Computed values

## HfO4Pb in Pmmm, #47
DFT (r2SCAN) results
crystal density: 9.374 g/cm^3
avg. NN distance rNN: 2.106 Å
a-axis length: 3.292 Å
b lattice parameter: 6.948 Å
unit-cell edge length c: 6.965 Å
mean Pb-site bond distance (CN = 6): 2.149 Å

## Cu4Ge2S3Se5Zn2 in P1, #1
hybrid DFT (HSE06) results
crystal density: 5.072 g/cm^3
avg. NN distance rNN: 2.312 Å
a-axis length: 6.386 Å
b lattice parameter: 6.777 Å
unit-cell edge length c: 7.725 Å
average distance from Ge to its 4 nearest neighbors: 2.329 Å

## CHf3N3Nb in Pmm2, #25
DFT-PBEsol results
crystal density: 12.45 g/cm^3
avg. NN distance rNN: 2.226 Å
a-axis length: 3.179 Å
b lattice parameter: 4.492 Å
unit-cell edge length c: 6.373 Å
mean Nb-site bond distance (CN = 6): 2.255 Å

## B4TaTi in Pmma, #51, 2 + 2 superlattice
DFT (r2SCAN) results
crystal density: 8.544 g/cm^3
avg. NN distance rNN: 1.965 Å
a-axis length: 5.306 Å
b lattice parameter: 3.256 Å
unit-cell edge length c: 6.120 Å
average distance from Ti to its 12 nearest neighbors: 2.395 Å

## F3LiNa2O3W in R3, #146
DFT (r2SCAN) results
crystal density: 4.610 g/cm^3
avg. NN distance rNN: 1.994 Å
a-axis length: 5.320 Å
unit-cell edge length c: 15.07 Å
average distance from Na to its 6 nearest neighbors: 2.322 Å
average distance from Li to its 6 nearest neighbors: 2.121 Å

## Cl6In2LaNa in R3, #146
DFT (r2SCAN) results
crystal density: 3.159 g/cm^3
avg. NN distance rNN: 2.844 Å
a-axis length: 7.681 Å
unit-cell edge length c: 18.65 Å
mean La-site bond distance (CN = 6): 2.791 Å

## Cd4Se3SnTe2 in R3m, #160
DFT (r2SCAN) results
crystal density: 6.826 g/cm^3
avg. NN distance rNN: 2.931 Å
a-axis length: 4.189 Å
unit-cell edge length c: 50.94 Å
mean Cd-site bond distance (CN = 6): 2.949 Å

## F6FrRh in R-3, #148
DFT (r2SCAN) results
crystal density: 4.981 g/cm^3
avg. NN distance rNN: 2.033 Å

## In4O9Sr3 in R32, #155
DFT (r2SCAN) results
crystal density: 6.130 g/cm^3
avg. NN distance rNN: 2.211 Å
a-axis length: 5.789 Å
unit-cell edge length c: 24.25 Å
average distance from Sr to its 3 nearest neighbors: 2.495 Å

## Cu2HgS3SeSi in Cm, #8
DFT (r2SCAN) results
crystal density: 5.512 g/cm^3
avg. NN distance rNN: 2.256 Å
a-axis length: 7.843 Å
b lattice parameter: 7.823 Å
unit-cell edge length c: 6.487 Å
lattice parameter β (conventional cell): 126.5 deg

## Lu2O2Sb in I4/mmm, #139
DFT (r2SCAN) results
crystal density: 9.084 g/cm^3
avg. NN distance rNN: 2.425 Å
a-axis length: 3.761 Å
unit-cell edge length c: 13.02 Å
mean Lu-site bond distance (CN = 4): 2.173 Å

## BeMg3S3Te in Cm, #8
DFT (r2SCAN) results
crystal density: 2.782 g/cm^3
avg. NN distance rNN: 2.342 Å
a-axis length: 13.58 Å
b lattice parameter: 3.977 Å
unit-cell edge length c: 6.862 Å
lattice parameter β (conventional cell): 100.1 deg